First-principles data

When the gas-phase reaction SiI3 → SiI2 + I is calculated with ωB97M-V//PBE0-D3(BJ), the bond-breaking enthalpy at 298 K is 131.2 kJ/mol, the Gibbs energy change on reaction at 298 K and 1 bar is 94 kJ/mol, the Gibbs energy change on reaction at 500 K and 1 bar is 67 kJ/mol and the Gibbs energy change on reaction at 700 K and 1 bar is 40 kJ/mol.
We ran ωB97M-V//ωB97X-D3(BJ) on gaseous CF3CFCF2CF2CF3 (remark: not checked against measurements) and found that its IP_ad (cation rearranges during geometry optimization) is 9.17 eV.
When the Al(CH2CHCH2)(CH3)2 adsorbate on the Al/Ir-terminated IrAl(110) facet is calculated with rev-vdW-DF2 (remark: this method missed its lab check on binding energies; some starts fell apart, so it may be short-lived), the ΔG_ads (harmonic approximation, 200 °C, 10 Pa) is -1.25 eV, the ΔG_ads (harmonic approximation, 300 °C, 10 Pa) is -0.93 eV and the ΔG_ads (harmonic approximation, 400 °C, 10 Pa) is -0.61 eV.
When the reaction Ta(N(CH3)2)5(g) + 3 Al(CH3)3(g) + 2 H2(g) → Al3Ta(s) + 5 CH3NCH2(g) + 9 CH4(g) is calculated with ωB97M(2) with measured sublimation enthalpies and rev-vdW-DF2's formation energy of the solid (remark: the same calculation in ωB97M-V missed its lab check), the heat of reaction at 298 K (ΔH) is 0.27 eV.
We ran harmonic transition-state theory on RPBE//rev-vdW-DF2 on splitting of chemisorbed SiClI2 into adsorbed SiClI and an iodine adatom on Si-terminated CoSi2(111) and found that its log10 of the forward rate constant in s⁻¹ at 200 °C is 11.9, its log10 of the forward rate constant in s⁻¹ at 300 °C is 12.0, its log10 of the forward rate constant in s⁻¹ at 400 °C is 12.0 and its log10 of the reverse rate coefficient in s⁻¹ per surface site at 300 °C, for unit coverages of the reacting species is 8.0.
We ran r2SCAN on interstitial O in zinc-blende GaAs (charge 0, C1 symmetry, local vibrational mode: the 2nd highest of 2) and found that its mode kinetic energy fraction on the defect O is 0.56, its squared amplitude of the normalized mass-weighted eigenvector on a Ga atom 1.82 Å from the defect O is 0.24, its mode kinetic energy fraction on As at 1.76 Å from the defect's O is 0.19 and its angular deviation from ⟨110⟩ of the motion of the oxygen atom in the defect is 24 °.
We ran ωB97M-V//r²SCAN+rVV10 on the etch step (*F)3(*O)2(*OH)ZrF → the surface without it + ZrF4(g) (ZrF4 leaving; once the site has reacted with 4 HF) on bare m-ZrO2(-111) surface (lateral cell area of 1.33 nm²) (remark: not checked against measurements; other bonds change too) and found that its reaction energy to separated products at the most favourable site found is 3.84 eV.
When a 4-layer stack of BN in Ab Ca Ac Ca stacking (anion positions in capital letters, lowest atomic plane first) is calculated with rev-vdW-DF2 with spin-orbit coupling (remark: not checked against measurements), the computed VBM–CBM gap is 4.27 eV.
We ran r²SCAN+rVV10 on ZnEt2 adsorbed on bare AlN(10-10) (molecularly adsorbed at 0.59 per nm²) (remark: at best metastable, as a reacted form is lower in r2SCAN+rVV10) and found that its shortest bond length between an C atom of the adsorbate and an Al atom of the surface is 2.13 angstrom, its shortest bond length between an Zn atom of the adsorbate and an N atom of the surface is 1.96 angstrom, its maximum change in Zn–C bond length upon adsorption is 0.229 angstrom and its maximum change in C–H bond length upon adsorption is 0.018 angstrom.
When the Ca adatom on Ca-terminated CrB-type CaSi(010) (ideal cut, lowest-energy termination) is calculated with PBEsol (remark: not checked against measurements), the effective formation energy at 300 °C relative to the stoichiometric bulk crystal is 1.70 eV.
We ran B2GP-PLYP-D3(BJ)//ωB97X-D3(BJ) on gaseous ZrMe (name: methylzirconium) (remark: not checked against measurements; spin-contaminated) and found that its vertical photodetachment energy of the anion is 0.66 eV.
We ran RPBE//rev-vdW-DF2 on the reaction Ru(cod)* → Ru* + cod* on Ru(0001) (cod: 1,5-cyclooctadiene) (remark: this method puts whole depositions too far uphill) and found that its reaction energy at infinite separation of the adsorbed species is 0.63 eV.
When the reaction SiMe3(NMe2) → SiMe3* + NMe2* (with further changes of bonds; SiMe3(NMe2) = (dimethylamino)trimethylsilane) on hydroxylated hexagonal La2O3(0001) (10.0 OH/nm²) (1.20 nm² supercell, gas pressure 10 Pa) is calculated with transition-state theory on rev-vdW-DF2//r²SCAN+rVV10 (remark: this method missed its lab check on sticking probabilities; other bonds change too; the slab has a lower form; the surface has many forms, and lower ones may exist; with estimated vibrations), the log10 of the net rate per site in s⁻¹ at 150 °C, ignoring competing reactions is -9.5, the log10 of the net rate per site in s⁻¹ at 250 °C, ignoring competing reactions is -8.3, the log10 of the net rate per site in s⁻¹ at 350 °C, ignoring competing reactions is -7.5 and the log10 of the net rate per site in s⁻¹ at 450 °C, ignoring competing reactions is -7.1.
When an O atom (bonded to 2 In and 2 Ga; to 1 In and 2 Ga without the defect; 3.53 Å from the defect) at an O vacancy (charge +2; the missing O was bonded to 2 In, 1 Ga and 1 Zn; nearest metals In at 2.0 Å, Zn at 2.1 Å, Ga at 2.3 Å, In at 2.8 Å and In at 2.8 Å) in melt-quenched amorphous InGaZnO4 (quench rate 3 K/ps) is calculated with r2SCAN (remark: such values missed their lab check; a learned potential made the glass; includes a lasting rearrangement of the glass), the C_Q(¹⁷O) is -2.40 MHz and the quadrupole asymmetry parameter η is 0.53.
When a Zn atom (bonded to 4 O; 2.79 Å from the defect) at interstitial H (charge -1; as H on metal; nearest metals Zn at 1.7 Å, In at 1.9 Å, Zn at 2.8 Å, Zn at 2.9 Å and Zn at 3.2 Å) in amorphous In-Ga-Zn oxide (In:Ga:Zn = 1:3:6) is calculated with r2SCAN (remark: such values missed their lab check; a learned potential made the glass; usually not the lowest form at this charge), the ⁶⁷Zn quadrupole coupling C_Q (eQV_zz/h) is -18.8 MHz and the quadrupole asymmetry parameter η is 0.50.
When the gas-phase reaction RhBr2 → RhBr + Br is calculated with PBE0-D3(BJ) (remark: not checked against measurements; spin-orbit coupling is treated only roughly), the bond-breaking enthalpy at 298 K is 258.5 kJ/mol and the entropy change of the reaction at 298 K and 1 bar is 123 J/(mol K).
We ran a collision-limit estimate on CCSD(T)//PBE0-D3(BJ) on the gas-phase reaction Ca(NH2)2 → Ca(NH2) + NH2 (remark: not checked against measurements) and found that its upper bound on log10(k∞/s⁻¹) at 200 °C is -18.3, its upper bound on log10(k∞/s⁻¹) at 300 °C is -12.2 and its upper bound on log10(k∞/s⁻¹) at 400 °C is -7.9.
When the reaction Al(CH3)3(g) → Al(CH3)2* + CH3* (dissociative adsorption; Al(CH3)2 goes to the C atom and CH3 to the Si atom) at an atom of a step's edge and a top atom bonded to it (bare Si and bare C) on otherwise H-covered 4H-SiC(000-1) with bilayer steps (2.62 nm² cell) is calculated with r²SCAN+rVV10 (remark: this method missed its lab check on barriers; no saddle was found; the barrier from the intact adsorbed state is unknown), the energy barrier measured from the start of the path is 0.00 eV.
When K_i in amorphous Ga2O3 (charge state +1, averaged over cells) is calculated with r²SCAN+rVV10 on r²SCAN geometries (remark: not checked against measurements; a learned potential made the glass; a lower path may be missing), the overall barrier to travel 10 Å from the most stable position is 3.46 eV.
When R-stacked bilayer MoSe2 halfway between the AbA BcB and AbA CaC stackings (-1% in-plane biaxial strain, sites labeled bottom to top, uppercase for anions and lowercase for cations) is calculated with r²SCAN+rVV10 (remark: not checked against measurements), the stacking energy relative to AbA BcB is 14.29 meV per unit cell and the vertical distance between the nearest atomic planes of adjacent layers is 3.381 angstrom.
We ran HSE06 on r²SCAN geometries on an O atom (bonded to 1 In, 1 Ga and 1 Zn; 3.28 Å from the defect) at an O vacancy holding two H (charge +2; as one H on metal and a hydroxyl; the missing O was bonded to 2 Ga and 1 Zn; nearest metals Ga at 1.9 Å, Ga at 2.0 Å, Zn at 2.9 Å, Ga at 3.3 Å and Ga at 3.3 Å) in amorphous 1:3:2 indium-gallium-zinc oxide (remark: such values missed their lab check; a learned potential made the glass) and found that its C_Q(¹⁷O) is 5.09 MHz.
We ran r2SCAN on an As dangling bond backed by one As atom, one Ga atom and one In atom near the Al2O3 interface with the As-terminated (001) face of In0.5Ga0.5As (1.3 Å into the In0.5Ga0.5As from interface 1, the upper As-terminated (001) face of In0.5Ga0.5As against Al2O3, total charge 0, reaction: As-H + HF → As-F + H2) (remark: one path at one site in one model; an end point may not be fully relaxed; not checked against measurements) and found that its energy of the final configuration relative to an isolated uncharged passivated centre and one HF molecule in vacuum is 0.12 eV and its ΔE_rxn (separated reactants → separated products) is -0.27 eV.
We ran a collision-limit estimate on ωB97M-V//PBE0-D3(BJ) on the gas-phase reaction Ir(EtCp)(C2H4)2 → Ir(C2H4)2 + EtCp (remark: not checked against measurements) and found that its upper bound on log10(k∞/s⁻¹) at 200 °C is -18.4, its upper bound on log10(k∞/s⁻¹) at 300 °C is -11.6 and its upper bound on log10(k∞/s⁻¹) at 400 °C is -6.9.
When the [Co(C2H4NO2)(H2O)4]²⁺ complex in water (octahedral, singlet, ligand bound by 1 amine N and 1 carboxyl O; ligand, in any protonation state: glycinate) is calculated with ωB97M-V/SMD//B3LYP-D4 with no outer waters, the E(HOMO) is -10.754 eV, the LUMO energy level (E_LUMO, potentially a diffuse state) is -0.833 eV, the solvation energy ΔE_solv in implicit solvent is -1035.8 kJ/mol and the μ about the COM is 16.89 D.